First-principles data

YCsO₂ in P6₃/mmc; PBEsol; energy at which optical absorption first reaches 10 per micrometre: 3.414 eV; reflectance at 589 nm: 13.04 %; refractive index at 589 nm: 2.129; Im(ñ) at 589 nm: 0.053; refractive index at 193 nm: 2.039; Im(ñ) at 193 nm: 0.843